crystal	symmetry	case	method	principal component of A(¹⁴N) with the smallest absolute value [MHz]	intermediate-magnitude principal value of the ¹⁴N hyperfine tensor [MHz]	largest-magnitude principal value of the ¹⁴N hyperfine tensor [MHz]	part of the ¹⁴N hyperfine constant a_iso due to core-electron spin polarization [MHz]
wurtzite AlN	-	(Ga_Al + N_i) complex, charge +2, spin 1/2, about C1 symmetry, nucleus: N with 1 N at 1.18 Å and 2 Al at 1.95 to 2.00 Å, part of the defect, 1.18 Å from the atom with the most spin	HSE	-14.2	-17.8	33.7	-14.3
hexagonal GaN	-	(Ca_Ga + Cd_Ga) complex, charge -1, spin 1/2, about Cs symmetry, nucleus: N with 3 Ga at 1.90 to 1.91 Å and 1 Cd at 2.16 Å, 3.34 Å from the atom with the most spin, mean of 2 alike	HSE	0.02	0.08	6.13	-1.96
BN	F-43m, cubic	(Mg_B + Mg_B) complex, charge -1, spin 1/2, about C2v symmetry, nucleus: N with 4 B at 1.54 to 1.58 Å, 2.37 Å from the atom with the most spin, mean of 4 alike	HSE	1.52	1.69	9.00	-2.27
β-Si3N4	-	(Al_Si + B_Si) complex, charge -1, spin 1/2, about Cs symmetry, nucleus: N with 3 Si at 1.73 to 1.75 Å, 2.84 Å from the atom with the most spin, mean of 2 alike	HSE	0.80	0.81	11.9	-3.52